First-principles data

At the HSE06 hybrid DFT level, rhombohedral SrMn(BO3)2 (R-3, No. 148) shows a sizes of the largest moments within atomic spheres (Mn) of 2.66 μB.

At the r2SCAN+U level, tetragonal Pb2UF8 (I4/mmm, No. 139) shows an effective density of valence states at 300 K of 1e+20 per cm³, a distance to the next valence band of its spin of 0.07 eV and a distance to the valence top of the other spin of 2.13 eV.

According to r2SCAN meta-GGA, Hf3ZnAl2 (P4/mmm) has an electrons per atom (filled shells, Hf 5d) of 3.3, a band centre from the Fermi level (filled shells, Hf 5d) of -1.99 eV, an electrons per atom (filled shells, Zn 3d) of 9.9, a band centre from the Fermi level (filled shells, Zn 3d) of -7.38 eV, an electrons per atom (filled shells, Al 3p) of 2.3 and a band centre from the Fermi level (filled shells, Al 3p) of -3.07 eV.

According to r2SCAN meta-GGA, Sc2PdSi3 (Fmmm) has a mean Bader basin volume (Sc) of 11.4 Å³, a mean Bader basin volume (Pd) of 23.1 Å³ and a mean Bader basin volume (Si) of 19.2 Å³.

According to r2SCAN meta-GGA, monoclinic La4Pd10In21 (C2/m, No. 12) has a width of hyperbolic range of 0.00 eV and a mean interband ε2 from 800 to 2500 nm of 44.

According to GW (G0W0 from r2SCAN), triclinic barium hexafluoroarsenate (P1, No. 1) has a theoretical least direct gap of 11.10 eV, a quasiparticle weight at valence top of 0.81, a quasiparticle weight at conduction bottom of 0.87, a theoretical band gap with spin-orbit coupling of 11.04 eV and a theoretical least direct gap with spin-orbit coupling of 11.10 eV.

At the r2SCAN meta-GGA level, monoclinic LiGd2IrO6 (P21/c, No. 14) shows a mean Bader charge (Li) of 0.90 e, a mean Bader charge (Gd) of 2.18 e, a mean Bader charge (Ir) of 1.94 e and a mean Bader charge (O) of -1.20 e.

At the r2SCAN meta-GGA level, orthorhombic Sc6CoGa5 (Cmmm, No. 65) shows an electrons per atom (filled shells, Ga 4p) of 2.5 and a band centre from the Fermi level (filled shells, Ga 4p) of -2.53 eV.

According to r2SCAN meta-GGA, tetragonal LaZrIn2 (P4/mmm, No. 123) has a mean Bader basin volume (La) of 24.6 Å³, a mean Bader basin volume (Zr) of 19.4 Å³ and a mean Bader basin volume (In) of 28.8 Å³.

At the r2SCAN+U level, triclinic SrV(BO3)2 (P-1, No. 2) shows an elastic constant (C24) of 23.8 GPa, an elastic constant (C25) of -17.1 GPa, an elastic constant (C26) of -0.3 GPa, an elastic constant (C34) of -1.2 GPa, an elastic constant (C35) of -0.4 GPa and an elastic constant (C36) of -2.6 GPa.

At the r2SCAN+rVV10 level, the 121Sb Mössbauer spectrum of K2BaMgSb2 (Pmc21) shows a mean isomer shift against InSb of 1.19 mm/s.

According to r2SCAN meta-GGA, orthorhombic Hf2Ni2Cu (Immm, No. 71) has an interband ε2 (0.5 eV) of 53, an interband ε2 (0.75 eV) of 38, an interband ε2 (1 eV) of 40, an interband ε2 (1.25 eV) of 34, an interband ε2 (1.5 eV) of 28 and an interband ε2 (2 eV) of 21.

According to r2SCAN+rVV10, rhombohedral La4Ir2Au (R-3m, No. 166) has an elastic constant (C11) of 82.0 GPa, an elastic constant (C12) of 32.5 GPa, an elastic constant (C13) of 25.9 GPa, an elastic constant (C33) of 38.8 GPa, an elastic constant (C44) of 12.7 GPa and an elastic constant (C14) of 6.5 GPa.

According to r2SCAN meta-GGA, rhombohedral CaSc2Au4Zn (R-3m, No. 166) has a formation energy of -0.70 eV per atom.

At the r2SCAN+rVV10 level, rhombohedral Ti2AsTe2 (R-3m, No. 166) shows a mean Bader charge (Ti) of 1.46 e, a mean Bader charge (As) of -1.54 e and a mean Bader charge (Te) of -0.69 e.

At the r2SCAN meta-GGA level, monoclinic ordered ScHf1.5Zr0.5 (C2/c, No. 15) shows a field gradient Vzz (Sc) of 1.59 ×10²¹ V/m², a field gradient's asymmetry (Sc) of 0.61, a quadrupole coupling size (Sc) of 8.48 MHz, a highest NQR line (Sc) of 1.75 MHz, a field gradient Vzz (Zr) of 6.69 ×10²¹ V/m² and a field gradient's asymmetry (Zr) of 0.05.